DD-RSH-CAM run on ordered Ge0.25Si0.75 (P-4m2, #115), Ba substitutional on Ge, alloy with ordered site occupancies (remark: this charge state isn't settled) finished: distance from the Ba atom to its nearest neighbour, Si (charge +1) = 3.13 Å, displacement of the Ba atom from the lattice site (charge +1) = 0.96 Å
r2SCAN+rVV10 run on adsorbed CH2F2 on a fluorinated α-Al2O3 (0001) surface carrying 15.3 bridging F atoms per nm², molecular adsorption, coverage 0.73 nm⁻² (remark: not checked against measurements) finished: adsorption energy (negative if bound) = -0.21 eV
scalar-relativistic MP2 run on isolated system of one neutral fluorine atom and one neutral tin atom, lowest-energy electronic solution found, vs. two non-interacting atoms (remark: not checked against measurements) finished: interaction energy (0.2 Å apart) = 8320.5 eV, interaction energy (0.25 Å apart) = 5122.7 eV, interaction energy (0.3 Å apart) = 3363.3 eV, interaction energy (0.35 Å apart) = 2337.9 eV, interaction energy (0.4 Å apart) = 1686.2 eV, interaction energy (0.45 Å apart) = 1229.1 eV
r2SCAN+rVV10 run on the 180° domain wall on (11-20) in wurtzite Al0.833B0.167N, the armchair inversion boundary, one random arrangement of 240 sites finished: mean bond length of Al (inside a domain) = 1.879 Å, mean bond length of B (inside a domain) = 1.644 Å, mean bond length of Al (at the wall) = 1.872 Å, mean bond length of B (at the wall) = 1.613 Å
LAK on r2SCAN geometries run on amorphous InGaZnO4 (cooled at 3 K/ps), O atom (bonded to 2 In and 2 Zn at 2.04 to 2.22 Å), defect-free, quenched sample 3 (remark: such values missed their lab check; a learned potential made the glass; the sign means little, as η is near 1) finished: quadrupole coupling C_Q of ¹⁷O = 1.61 MHz
HSE06 on r2SCAN+rVV10 geometries run on NaCl-type AlN with 8.33% Ca and 8.33% Zr substitution on the cation sublattice, unstressed, disorder represented by a single Al40Ca4Zr4N48 quasirandom cell (remark: not checked against measurements) finished: highest filled level relative to the wurtzite phase's (aligned at the anions) = 0.23 eV, lowest empty level relative to the wurtzite phase's (aligned at the anions) = -0.14 eV
transition-state theory on r2SCAN+rVV10 run on wurtzite-type CoO(0001) surface with a bridging OH coverage of 5.7 nm⁻² (model of the native oxide of Co), H2O adsorbed on a full inhibitor layer of aniline (bound by aniline + OH* → C6H6N* + H2O; 3.6 per nm²), 1.40 nm² supercell, gas pressure 10 Pa (remark: this method missed its lab check on layers' densities and losses; includes a rearrangement of the surface) finished: log10 of the equilibrium fractional coverage by the intact molecule, ignoring reactions (250 °C) = -4.3
PBEsol ΔSCF on r2SCAN+rVV10 geometries run on Si(100)-(2×1), with one Cl on each dimer atom, Cl atom (in Cl2MoO2; bonded to Mo; one of 2 alike) of reacted MoO2Cl2 (turned into Cl3MoO2 (with Cl from the slab, on Si)), coverage 0.85 per nm² (remark: not checked against measurements; other products may be lower; less sure, as electrons probably drifted into a level that the hole pulls down) finished: core-level Cl 2p3/2 binding-energy shift (relative to Cl bonded to Mo in gaseous MoO2Cl2) = -2.85 eV
RPBE run on epitaxial Ru film lattice-matched in plane to bare cubic TaN(100) (remark: the same calculation in r2SCAN+rVV10 missed its lab check on wetting; includes a change of the substrate itself; a form with a torn or sheared substrate is lower; a soft, vacancy-free slab, unlike the real crystal; the slab's layers can slide, which moves energies by 0.2 eV) finished: energy per atom to add monolayer 3 from the unstrained bulk metal = 0.22 eV
rev-vdW-DF2 run on Al-terminated γ-TiAl(110) with one Ti atom replaced by Cl at a depth of 4.2 Å, indices given with respect to the four-atom unit cell finished: height of Cl above the clean surface's top atoms = -4.18 Å, displacement of Cl from the lattice site = 0.02 Å, distance from Cl to the nearest Ti = 2.52 Å, distance from Cl to the nearest Al = 2.93 Å, Bader charge of Cl = -0.97 e, largest displacement of a host atom = 0.32 Å
PBE0-D3(BJ)/SMD//B3LYP-D4 run on aqueous Si-O scission with H2PO4⁻ as the etching species (Si(OH)2F-OSi(OH)3 cluster for SiO2), with 3 extra explicit water molecules and 1 M etchant, via an associative route (remark: this method missed its lab check; the change with temperature is unreliable) finished: log10 of the Eyring rate per bond in s⁻¹ (80 °C, 1 mol/L of etchant) = 4.5, log10 of the Eyring rate per bond in s⁻¹ (160 °C, 1 mol/L of etchant) = 5.7
r2SCAN on r2SCAN+rVV10 geometries run on (-111)-oriented monoclinic HfO2 after surface hydroxylation (2.3 × 10¹⁴ terminal and 2.3 × 10¹⁴ bridging OH groups/cm²), Si atom (in C5H13O2Si; bonded to 2 O and C, and to 2 O of the surface) of the adsorbed product of the step O-H* + Si(nPr)(OMe)3 → O-Si(nPr)(OMe)2* + MeOH, adsorbate coverage of 0.76 per nm² (remark: the product may have lower forms) finished: Bader charge of Si (ground state) = 3.10 e, Bader charge of Si (with the core hole, counting its charge) = 2.86 e, adsorbate's gain of Bader electrons with the core hole (which overstates the charge transfer) = 0.42
RPBE on rescaled r2SCAN geometries run on Mo (molybdenum) (Im-3m, #229) (remark: not checked against measurements) finished: bulk ballistic conductance per area at 300 K (along [111]) = 1.22 ×10¹⁵ S/m²
ωB97M-V//ωB97X-D3(BJ) run on gas-phase dissociation AlH2(OiPr)⁺ → AlH2 + OiPr⁺ (rearranged) (remark: not checked against measurements) finished: dissociation energy at 0 K = 1.16 eV
ωB97M-V/SMD//B3LYP-D4 run on Si-N bond-breaking reaction in wet etching of silicon nitride (modeled as a Si(NH2)2(OH)-NHSiH3 cluster) by aqueous HF2⁻ with NH4⁺, 3 more waters included explicitly, 1 mol dm⁻³ etchant with its components already associated, proceeds associatively (remark: this method missed its lab check) finished: Gibbs energy of the product complex relative to the separated reactants (25 °C) = -54.7 kJ/mol
CCSD(T)//PBE0-D3(BJ) run on the gas-phase reaction GeCl4(py) → GeCl4 + pyridine, py: pyridine (remark: not checked against measurements) finished: bond dissociation enthalpy at 298 K = 11.7 kJ/mol